Computed values

Zn at the Mn position (Zn_{Mn}) in MgMnAu2 in P4/mmm (1 in every 8 substituted) was studied in r²SCAN, where its substitutional energy equals 0.17 eV.
Within SevenNet-l3i5+D3(BJ) (machine-learned potential), a neutral Se vacancy (V_{Se}) (site 1 of 4) in ordered Cd0.75Hg0.25Se in Pm (32-atom cell, chemical potentials of the pure elements) is found to have a defect formation energy of 2.02 eV.